Computed values

Q: What does transition-state theory on r2SCAN+rVV10 give for the etch step (*N)2Si(OH)2 + H2O(g) → (*N)Si(OH)3 + *NH (H2O breaking the Si-N back bond; once the site has reacted with 1 H2O) on a-Si3N4 (NH2 areal density = 4.3 nm⁻², NH areal density = 4.3 nm⁻²) (cleavage of the 1.74 Å bond of the Si initially coordinated by O at 1.65 and 1.66 Å and N at 1.74 and 1.74 Å, cell area 1.16 nm²) (remark: this method missed its lab check on barriers; its edge-sharing tetrahedra may be unusually reactive; one patch of a glass that a learned potential made; one site of one small amorphous model; the surface is metastable, as it has a lower form)?
A: The log10(r/s⁻¹) for barrier crossing per vacant site from the gas at 1 Torr and 250 °C is -6.1, the log10(r/s⁻¹) for barrier crossing per vacant site from the gas at 1 Torr and 600 °C is -2.9, the base-10 logarithm of the first-order rate constant in s⁻¹ for reaction of the adsorbed reactant at 25 °C is -13.1, the base-10 logarithm of the first-order rate constant in s⁻¹ for reaction of the adsorbed reactant at 250 °C is -2.0 and the base-10 logarithm of the first-order rate constant in s⁻¹ for reaction of the adsorbed reactant at 600 °C is 4.0.

Q: What does DFT-r2SCAN give for an O atom (bonded to 3 Ga; 3.85 Å from the defect) at an O vacancy holding two H (charge +2; as one H on metal and a hydroxyl; the missing O was bonded to 3 Ga; nearest metals Ga at 1.9 Å, Ga at 2.3 Å, Ga at 2.5 Å, Ga at 2.7 Å and Ga at 2.9 Å) in amorphous Ga2O3 (remark: such values missed their lab check; a learned potential made the glass)?
A: The ¹⁷O QCC (C_Q) is 3.68 MHz and the EFG asymmetry parameter η is 0.27.

Q: What does harmonic transition-state theory on r2SCAN+rVV10//rev-vdW-DF2 give for the reaction Hf(CH3)2Cp2* → Hf(cyclo[CCHCHCHCH])(CH3)2(Cp)* + H* on Si-terminated HfSi(210) (axes b < c < a) (remark: the same calculation in rev-vdW-DF2 missed its lab check on barriers; an adsorbate's ring lies on the surface, and has nearly left its metal)?
A: The log10 of the site-normalized backward rate constant in s⁻¹ at unit coverages, 300 °C is 1.4.

Q: What does RPBE at r2SCAN's lattice give for fluorine on the oxygen site adjacent to the hydrogen interstitial in wurtzite BeO [No. 186] (charge -2, Cs symmetry, local vibrational mode: the highest of 3)?
A: The harmonic vibrational frequency (104-site supercell, single k-point) is 2040 cm⁻¹.

Task: estimate the r2SCAN+rVV10 result for magnesium- and tin-codoped wurtzite GaN, with 16.7% and 16.7% of cation sites occupied, respectively (fully relaxed, single Ga32Mg8Sn8N48 SQS, single domain) (remark: this method missed its lab check).
Answer: piezo coefficient d33 4.8 pm/V, piezo coefficient d31 -2.3 pm/V, piezo coefficient d15 -4.3 pm/V and d33,f (clamped film, along c) 3.46 pm/V

Task: estimate the r2SCAN with HSE06 band edges result for the copper interstitial in ordered Mg0.5Zn0.5O [No. 26] (chemically ordered alloy, growth conditions giving the lowest formation energy, Δμ(Cu) = 0 eV with respect to elemental Cu) (remark: a lower state may be missing; the defect may not keep this charge in a larger cell; an unsure finite-size correction; not checked against measurements).
Answer: charge-state +3 formation energy (EF at the VB maximum) -0.59 eV

Q: What does DFT-r2SCAN give for carbon on the aluminum site adjacent to chlorine on the oxygen site in corundum (Al2O3) (charge +1, C1 symmetry, local vibrational mode: the 3rd highest of 3) (remark: its lab check passed, but had no case like this; may lie within the host's longitudinal optical band)?
A: The change in harmonic wavenumber when the defect's carbon-12 atom is replaced by carbon-13 is -10.5 cm⁻¹.

Task: estimate the ωB97X-D3(BJ) result for the product complex of the gas-phase protolysis RhCl(CO)2 + HBr → RhBr(CO)2 + HCl (singlet).
Answer: H-Cl bond distance (bond that forms during the reaction) 1.32 angstrom and H–Cl Mayer BO (bond made in the reaction) 0.84

Task: estimate the rev-vdW-DF2 result for the reaction Ru(Me-amd)2(CO)2(g) + AlH(CH3)2(g) → RuAl(s) + 3 C2H4(g) + 4 HCN(g) + 2 CO(g) + 9/2 H2(g) (Me-amd: N,N'-dimethylacetamidinate) (remark: this method missed its lab check, putting depositions too far uphill).
Answer: electronic reaction energy ΔEr 9.21 eV, ΔrG at 200 °C, pi = 1 bar for every gas 0.36 eV, ΔrG at 300 °C, pi = 1 bar for every gas -1.20 eV and ΔrG at 400 °C, pi = 1 bar for every gas -2.75 eV

Task: estimate the ωB97M-V/C-PCM//B3LYP-D4 result for the aqueous cleavage of the Si-O bond of Si(CH3)2(OH)-OH (a cluster model of a low-k organosilicate) by OH⁻ (3 further explicit waters, etchant at 1 mol/L, associative path) (remark: this method missed its lab check).
Answer: ΔG‡ at 25 °C (maximum rise in G from the reactants or any prior minimum) 64.2 kJ/mol and log10 k (Eyring, per bond, k in s⁻¹, 25 °C, 1 M etchant) 1.5

Q: What does LAK on r2SCAN geometries give for a Ga atom (bonded to 4 O; 2.62 Å from the defect) (the lower in coupling of 2 such) at interstitial H (charge -1; as H on metal; nearest metals Zn at 1.7 Å, Ga at 1.7 Å, Ga at 2.6 Å, Ga at 2.6 Å and Ga at 3.3 Å) in non-crystalline Ga-Zn oxide of metal composition Ga:Zn = 5:1 (remark: such values missed their lab check; a learned potential made the glass; usually not the lowest form at this charge)?
A: The ⁷¹Ga quadrupolar coupling constant C_Q is -19.6 MHz.

Task: estimate the rev-vdW-DF2 result for the band of the Si-O stretch of OH bonded to Ru and Si (one mode per cell) at the reacting site after the step O-Ru(C5H5)(CO)2* + H2O → O-Ru(OH)(CO)2* + CpH (earlier: RuCpEt(CO)2 binds at O-H and loses Et as C2H6) on SiO2(101) (α-cristobalite, 4.9 single silanols/nm²) (cell covering 1.6 square nanometres) (remark: not checked against measurements; the product may have lower forms).
Answer: infrared intensity I⊥ (per cell, field perpendicular to the surface plane) 35 km/mol

Task: estimate the DFT-r2SCAN result for interstitial Ir in amorphous SiOCN containing 11% H (defect charge 0, energetically preferred site of each cell, arithmetic mean over cells) (remark: not checked against measurements; the glass is a bond-switching model).
Answer: insertion energy relative to bulk Ir 2.64 eV and insertion energy relative to an isolated Ir atom -4.47 eV

Task: estimate the r2SCAN+rVV10 result for the reaction N(surface) + 3/2 F2(g) → 3 F(surface) + 1/2 N2(g) on F-substituted AlN(0001) (3.0 N per nm² → 3 F each, F/Al_top = 3/4) (simulation cell with a 1.00 nm² cross-section parallel to the surface) (remark: not checked against measurements; a rebuilt layer, which a real surface needn't reach; the polar slab has an unscreened field).
Answer: mean energy change of the reaction on going from zero to this coverage -12.27 eV

Q: What does HSE06 on r2SCAN geometries give for a Zn atom (bonded to 4 O; to 5 O without the defect; 2.75 Å from the defect) at an O vacancy with one H 4.1 Å away (charge -1; as H on metal; the missing O was bonded to 1 In and 3 Zn; the metals nearest to the vacant site are In at 1.4 Å, Zn at 1.8 Å, Zn at 2.1 Å, Zn at 2.7 Å and Zn at 3.3 Å) in non-crystalline In-Zn oxide of metal composition In:Zn = 1:3 (remark: such values missed their lab check; a learned potential made the glass; it may ionize in a larger cell; metals trap two of the electrons, and in HSE06 such forms are almost never as stable as charge +1; the sign means little, as η is near 1)?
A: The ⁶⁷Zn quadrupole coupling constant (C_Q) is -21.6 MHz.

Task: estimate the RPBE + harmonic transition-state theory on rescaled r2SCAN geometries and vibrations result for migration of the oxygen interstitial in NNb [No. 187] (slowest axis, ∥ (001) plane) (remark: not checked against measurements; a lower path may have been missed; most of the impurity would be trapped at vacancies, so a measured diffusivity would be lower).
Answer: log10 diffusivity (m²/s, T = 100 °C) -55.7, log10 diffusivity (m²/s, T = 400 °C) -33.4, log10 diffusivity (m²/s, T = 800 °C) -23.0, activation energy for diffusion from the Arrhenius slope at 400 °C 3.71 eV and base-10 logarithm of the Arrhenius prefactor for diffusion in m²/s at 400 °C -5.6

Task: estimate the harmonic transition-state theory on RPBE//rev-vdW-DF2 result for the splitting of surface-bound SiH3Cl into surface-bound SiH3 and Cl on the Ni/Si-terminated (111) face of NiSi already carrying 2.6 PF3 adsorbates per square nanometer (1.16 nm² of surface per periodic cell) (remark: any barrier to entering the layer is left out).
Answer: log10 of the reactive sticking coefficient at 300 °C, neglecting site blocking by the layer -14.8

Task: estimate the LC-ωPBE-D3(BJ)/SMD//B3LYP-D4 result for the attack of the HO2⁻ anion on the Si-N bond of the silicon nitride model cluster Si(NH2)F2-N(SiH3)2 in aqueous solution, cleaving it with the O-O bond of the anion preserved (3 additional explicit water molecules, 1 M etchant, associative mechanism) (remark: this method missed its lab check).
Answer: Gibbs free energy of TS5 (H transfer) relative to the separated reactants at 25 °C -16.9 kJ/mol, free energy of intermediate 5 (adduct) at 25 °C with respect to the separated reactants -15.9 kJ/mol, relative free energy of TS6 (Si-N scission, 25 °C, isolated reactants = 0) -8.3 kJ/mol and ΔG of the product complex vs. separated reactants (25 °C) -69.8 kJ/mol

Q: What does HSE06-D3(BJ)//r2SCAN+rVV10 give for the etch step (*Ge)(*GeH)2Ge(OH) + H2O(g) + H2O(g) → (*Ge)(*GeH)Ge(OH)2 + *GeH2 + H2O(g) (H2O breaking the Ge-Ge chain bond, with a second H2O as the proton's relay) on H-Ge(110) surface with each top Ge atom singly terminated (computational cell spanning 1.36 nm² in the surface plane) (remark: r2SCAN+rVV10 missed its lab check on barriers; a lower path may exist)?
A: The activation energy from the adsorbed state is 2.51 eV, the transition-state energy minus the sum of the isolated reactant energies is 1.70 eV and the reverse barrier from the adsorbed products is 0.98 eV.

Task: estimate the r2SCAN+rVV10 result for the removal of one surface atom as ZrF4(g) on rearranged bare monoclinic ZrO2(001) after replacement of 11.2 O/nm² with 2 F each (simulation cell with a 1.07 nm² cross-section parallel to the surface) (remark: not checked against measurements; a rebuilt layer, which a real surface needn't reach; an upper bound).
Answer: lowest removal energy found among the sites, with any ligands supplied by the surface 6.07 eV

Q: What does rev-vdW-DF2 give for ligand release Al(CH3CH(CH2)CH3)Cl2* → AlCl2* + CH3CH(CH2)CH3* on the Al-terminated D023 ZrAl3(110) slab?
A: The dTS(Al-C), breaking bond is 2.11 angstrom, the TS imaginary mode frequency with a frozen slab (absolute value) is 19 cm⁻¹, the net atomic Bader charges summed over the adsorbate in the transition state is -1.19 e and the ZPE(TS) − ZPE(reactant state) is -0.03 eV.

Q: What does transition-state theory on r2SCAN+rVV10 give for the reaction Hf-O + CH3OH → Hf-OCH3 + H-O of one molecule with one Hf-O bond in a-HfSiO4 (attack on Hf bonded to 6 O, cleaving one typical 2.02 Å bond to O that links 3 Hf, at 113° and 147° to that bond) (remark: not checked against measurements; a learned potential made the glass; other bonds change too; may be several orders of magnitude too high; the search is unsure in glasses with a metal; includes the molecule's move from another atom, where it may react more easily; the attacked bond doesn't fully break; no tunnelling or back reaction)?
A: The lg k at 25 °C (rate constant k in s⁻¹, reactant molecule already beside the bond) is 1.1.

Task: estimate the DD-r2SCAN result for zinc on the indium site adjacent to an indium vacancy defect in bixbyite In2O3 [No. 206] (at In sites with 6 O neighbors (average 2.18 Å) and 6 O neighbors (average 2.19 Å), spin moment 2 μB in the 0 charge state and 1 μB in the -1 charge state) (remark: such values missed their lab check).
Answer: ΔE_rel at q = 0, initial geometry q = -1 1.49 eV, Huang–Rhys factor S for relaxation in charge state 0 from the geometry of charge state -1 54, ħω_eff, charge state q = 0, along the 0/-1 configuration coordinate 25 meV and ħω_eff, charge state q = -1, along the 0/-1 configuration coordinate 30 meV

Q: What does DFT-r2SCAN give for a Zn atom (bonded to 3 O and 1 H; to 4 O without the defect; 1.72 Å from the defect) at an O vacancy holding one H (charge -1; as H on metal; the missing O was bonded to 2 In and 2 Zn; nearest metals In at 1.7 Å, In at 2.0 Å, Zn at 2.3 Å, Zn at 2.9 Å and Ga at 3.6 Å) in amorphous In-Ga-Zn-O (In:Ga:Zn = 5:1:3) (remark: such values missed their lab check; a learned potential made the glass; it may ionize in a larger cell; metals trap two of the electrons, and in HSE06 such forms are almost never as stable as charge +1)?
A: The ⁶⁷Zn quadrupole coupling constant (C_Q) is -35.8 MHz and the EFG asymmetry parameter η is 0.24.